Computed values

When a Ga atom (bonded to 4 O; 3.89 Å from the defect) at interstitial H (charge -1; as a hydroxyl; nearest metals Ga at 2.4 Å, Ga at 2.6 Å, Ga at 2.8 Å, Ga at 2.8 Å and Ga at 2.9 Å) in amorphous Ga2O3 is calculated with r2SCAN (remark: such values missed their lab check; a learned potential made the glass; metals trap two of the electrons), the ⁷¹Ga C_Q is -20.6 MHz and the quadrupolar asymmetry parameter ηQ is 0.41.

When the vacancy–zirconium complex (VO–ZrSc) in C-type scandium(III) oxide (most favourable atomic arrangement for each defect charge) is calculated with DD-r2SCAN (remark: not checked against measurements), the ε(0/-) − Ev is 5.97 eV, the dε(0/-1)/dP, referenced to the VBM is 13 meV/GPa and the pressure dependence of the (0/-1) level depth below EC, d(EC − ET)/dP is -4 meV/GPa.